{"compound": "Pb₃ZrSn₂O₉", "space_group": "Cm, #8", "method": "PBE", "mean electron effective mass [m_e]": 0.51}
{"compound": "MnNi₃F₈", "space_group": "P2/m, #10", "method": "PBEsol", "mean electron effective mass [m_e]": 2.31}
{"compound": "MgSiO₃", "space_group": "C2/m, #12", "system": "(001) biaxial strain, ε = +3%", "method": "PBEsol", "mean electron effective mass [m_e]": 0.43}
{"compound": "SnGe₃TeSe₃", "space_group": "Pm, #6", "method": "optB86b-vdW", "mean electron effective mass [m_e]": 0.39}
{"compound": "Ga₃PAs₂", "space_group": "P3m1, #156", "system": "lattice fixed to that of Al₃PAs₂", "method": "PBEsol", "mean electron effective mass [m_e]": 0.04}
{"compound": "LaYAl₂O₆", "space_group": "R32, #155", "system": "(0001) biaxial strain, ε = -1%", "method": "PBE", "mean electron effective mass [m_e]": 1.24}
{"compound": "MgSnTa2O8", "space_group": "Amm2", "system": "+0.5% biaxial strain in the (010) plane", "method": "r2SCAN", "mean electron effective mass [m_e]": 1.10}
{"compound": "cubic ZrOS", "system": "(001) biaxial strain, ε = +2.25%", "method": "PW91", "mean electron effective mass [m_e]": 0.98}
{"compound": "In₃ScAl₂N₆", "space_group": "P31m, #157", "system": "-2.4% uniaxial strain parallel to [112̄0]", "method": "PBE", "mean electron effective mass [m_e]": 0.19}
{"compound": "Mg₂GeO₂S₂", "space_group": "Cm, #8", "method": "PBEsol", "mean electron effective mass [m_e]": 0.29}
{"compound": "Ti₂Sn₃O₁₀", "space_group": "P4̄2₁m, #113", "method": "PBEsol", "mean electron effective mass [m_e]": 0.37}
{"compound": "Ruddlesden-Popper Sr₂MnO₄", "system": "+2% uniaxial strain parallel to [110]", "method": "r2SCAN", "remark": "doubtful", "mean electron effective mass [m_e]": 0.38}
{"compound": "BaSnZr₂O₆", "space_group": "I4̄2m, #121", "method": "SCAN", "mean electron effective mass [m_e]": 0.51}
{"compound": "Cu₄OS", "space_group": "P4̄3m, #215", "method": "PBEsol", "mean electron effective mass [m_e]": 0.17}
{"compound": "InGaAs₂", "space_group": "Pmn2₁, #31", "method": "LAK", "mean electron effective mass [m_e]": 0.05}
{"compound": "TiSiO₄", "space_group": "Cmmm, #65", "method": "LDA", "mean electron effective mass [m_e]": 0.82}
{"compound": "WMo₃S₈", "space_group": "P6̄m2, #187", "method": "LAK", "mean electron effective mass [m_e]": 0.65}
{"compound": "Mg4ZnSe5", "space_group": "I4/m", "method": "PBEsol+U", "mean electron effective mass [m_e]": 0.30}
{"compound": "La2YScO6", "space_group": "Amm2", "method": "revPBE", "mean electron effective mass [m_e]": 1.04}
{"compound": "AgSbCl₄", "space_group": "C2/m, #12", "system": "(100) biaxial strain, ε = +1%", "method": "PBE+D3(BJ)", "remark": "doubtful", "mean electron effective mass [m_e]": 0.80}
{"compound": "Sr₂ZrSnO₆", "space_group": "I4/m, #87", "method": "optB88-vdW", "mean electron effective mass [m_e]": 0.47}
{"compound": "SrPbZrSnO₆", "space_group": "I4̄, #82", "method": "PBE", "mean electron effective mass [m_e]": 0.43}
{"compound": "HfTi3O8", "space_group": "Cm", "method": "PBE", "remark": "doubtful", "mean electron effective mass [m_e]": 2.38}
{"compound": "Pb₂HfTiO₆", "space_group": "Imm2, #44", "method": "LAK", "mean electron effective mass [m_e]": 1.07}